Calculated properties

r2SCAN+rVV10//rev-vdW-DF2 predicts that NH₂NH* on NH-precovered Mo(321), 12.6 NH nm⁻² (1.11 nm² of surface per periodic cell) (remark: the same calculation in rev-vdW-DF2 missed its lab check on clean surfaces) has a formation energy (reference species: NH₃(g), H₂(g)) of 0.24 eV and a change in adsorption energy relative to the clean surface (positive = weaker binding) of 0.60 eV. rev-vdW-DF2 predicts that CH₃CH₂C on the Al-terminated (101̄1) surface of Ni₂Al₃ (remark: this method missed its lab check) has a formation energy (reference species: CH₄(g), H₂(g)) of 1.47 eV.